formula	system	method	remark	result
mono-F-terminated Si(100)-(2×1) (one F bonded to each dimer atom)	etch step (*O)2(*SiF)SiF + F(g) → (*O)(*SiF)SiF2 + *O• (F• breaking the Si-O back bond, from the Si side; O inserted in two of its back bonds), 1.18 nm² surface cell	r2SCAN+rVV10	other bonds change too	ΔZPE of reaction (separated reactants → product) 0.05 eV
H-covered Si(001)-2×1, with its top three layers of Ge	reaction H* + H* → H2(g) (recombinative desorption) at neighbouring atoms of two dimers in one row (Ge-H and Ge-H), 2.36 nm² surface cell	r2SCAN+rVV10	-	ΔZPE of reaction (to separated products) -0.14 eV